Computed values

| Crystal | Case | Theory | Remark | Result |
|---|---|---|---|---|
| reaction MoCp(CO)2(NO)* → Mo(CO)2(NO)* + (Cp)* on Mo(321) | - | RPBE//rev-vdW-DF2 | this method puts whole depositions too far uphill | reaction energy E$_{rxn}$, non-interacting separate adsorbates -0.84 eV |
| AlN (wurtzite), In content 16.7% of all cation sites, In in alternate (0001) layers only | stress-free, Al40In8N48 cell | LDA | the same calculation in r2SCAN+rVV10 missed its lab check | high-frequency dielectric constant perpendicular to the c axis 4.87; high-frequency dielectric constant parallel to the c axis 5.11 |